First-principles data

beta-HfB₂O₅, Ag at an interstitial site | the study of a defect (r2SCAN, against HSE06's band edges) | defect formation energy for a midgap Fermi level, minimized over the allowed atomic chemical potentials: 3.68 eV | formation energy of interstitial Ag at mid-gap, referenced to elemental Ag: 3.68 eV
NiCoCrNbO₆ in R3 | r2SCAN+rVV10 | formation energy per atom: -2.10 eV atom⁻¹
LiAlMo₂N₄ in Pnnm | DFT-r2SCAN | G: 209 GPa | Young's modulus: 499 GPa
Sr₇Ge₂S₆ in Fmm2, (113) face | DFT-r2SCAN | surface energy: 0.51 J m⁻²
ordered In₁.₂₅Al₀.₇₅Te₃ in P1 | r2SCAN+rVV10 | mass per unit volume: 5.25 g/cm3 | decomposition energy (negative if stable): 7 meV per atom | cohesive energy (E_coh): 3.18 eV atom⁻¹
GaAl3B5 in P-3m1 | DFT-r2SCAN | mass per unit volume: 3.81 g/cm3 | decomposition energy (negative if stable): 46 meV per atom | cohesive energy (E_coh): 4.96 eV atom⁻¹ | DOS at the Fermi level: 0.16 per eV per atom
Mn₂BiTe in P6̄m2 | DFT-r2SCAN | bulk modulus K: 53 GPa
AuTaWO6 in C2221 | r2SCAN+U | G: 41 GPa | Young's modulus: 111 GPa